We ran PBEsol on r²SCAN+rVV10 geometries on a free-standing (011) film of 8 cation layers cut from monoclinic (P21/c) HfO2 (with 4 H2O taken up on each face per 37 Å² cell) (remark: the same calculation in r2SCAN+rVV10 missed its lab check) and found that its surface energy (mean of both faces, relative to the crystal and free H2O at 0 K) is -0.61 J/m2 and its energy change from the bare film (per H2O taken up, negative if favorable) is -1.303 eV.
We ran DFT (LDA) on perovskite-type SrTiO3 in which barium replaces 3 of the strontium atoms in 8 formula units (one quasi-random cell, stress-free, space group Cm, pseudocubic axes a ≤ b ≤ c) (remark: not checked against measurements; omits the quantum motion that keeps real SrTiO3 non-polar; includes local shifts around the defects) and found that its mean polar displacement of Ti along a is 0.038 Å, its mean polar displacement of Ti along b is 0.045 Å and its mean polar displacement of Ti along c is 0.045 Å.